{"formula": "trigonal BiGaCsH", "sg": "P3m1", "case": "(112̄0)-oriented surface, 9.1 Å thin film", "xc": "LDA", "conduction band minimum below the vacuum level [eV]": 2.9}
{"formula": "tetragonal Al₃CuNi₂", "sg": "P4/mmm", "xc": "r²SCAN", "lattice parameter a [Å]": 2.892, "lattice parameter c [Å]": 8.679}
{"formula": "tetragonal ordered NaBr₀.₂I₀.₈", "sg": "I4/mmm", "case": "point defect Se_{I} (site 2 of 2), 1 out of 12", "xc": "GAM", "net magnetic moment of the simulation cell (spin only) [Bohr magnetons]": 1, "largest single-site spin moment (m_max) [Bohr magnetons]": 0.445}
{"formula": "cubic Hg₃Se₂Cl₂", "sg": "I2₁3", "case": "point defect As_{Se}, 1 out of 8", "xc": "SevenNet-0 (machine-learned potential)", "energy of substitution [eV]": 0.4}
{"formula": "Al3B2P4As", "sg": "Cm", "case": "(010) surface, 7.1 Å film", "xc": "r2SCAN+D3(BJ)", "conduction band minimum below the vacuum level [eV]": 4.4}
{"formula": "tetragonal NiZnLaGe₂", "sg": "I4̄m2", "case": "(100)-oriented surface, 8.3 Å thin film", "xc": "r2SCAN+rVV10", "specific surface energy [J m⁻²]": 1.5}
{"formula": "Ca2Ir2GaSi", "sg": "P4mm", "case": "neutral H interstitial, 24-atom cell, from the pure elements", "xc": "LDA", "remark": "doubtful: it includes the strain energy of another functional's geometry", "defect formation enthalpy ΔHf [eV]": -0.6}
{"formula": "monoclinic Ta₃Zr₂C₅", "sg": "C2/m", "case": "point defect Ge_{C} (site 3 of 3), 1 out of 15", "xc": "r2SCAN-L", "DOS within ~0.4 eV of EF [states/eV per atom]": 0.289}